1. unsupported 5-cation-layer ZrO$_2$ (-111) slab cleaved from the monoclinic P21/c phase, with 4 adsorbed H$_2$O per face in a 44 Å² surface unit cell: PBEsol on r²SCAN+rVV10 geometries (remark: the same calculation in r2SCAN+rVV10 missed its lab check) γ$_{surf}$ (mean of both faces, relative to the crystal and free H2O at 0 K) -0.50 J/m2, ΔE per adsorbed H$_2$O with respect to the clean film (negative when adsorption is favored) -1.093 eV
2. a free-standing (011) film of 6 cation layers cut from polar orthorhombic (Pca21) Hf0.5Zr0.5O2, polar axis c, Hf and Zr in alternate planes, 1×2 cell, with 1 × (O²⁻ added on the positive face and O²⁻ taken off on the negative face) per 75 Å² cell: r²SCAN+rVV10 (remark: not checked against measurements) γ$_{surf}$ (mean of both faces) 1.87 J/m2, energy measured from that of the bulk P21/c monoclinic structure 768.4 meV per cation, ΔE$_{bulk}$ of the parent phase relative to the m-phase (P21/c) 38.7 meV per cation, reaction energy per pair of charges placed on the surfaces, relative to the clean slab (negative if favourable) -2.248 eV, difference in vacuum energy level, positively poled face minus negatively poled face 0.28 eV, IP − IP_bare (each from the bulk valence band edge and averaged over both faces) -0.61 eV
3. unsupported 3-cation-layer HfO$_2$ (110) slab cleaved from the monoclinic P21/c phase, without adsorbed species: r²SCAN on r²SCAN+rVV10 geometries (remark: not checked against measurements; it may have no barrier to the lower form; only metastable) γ$_{surf}$ (mean of both faces) 1.99 J/m2, energy measured from that of the bulk P21/c monoclinic structure 1571.2 meV per cation, absolute difference in E$_{vac}$ between the top and bottom surfaces 0.11 eV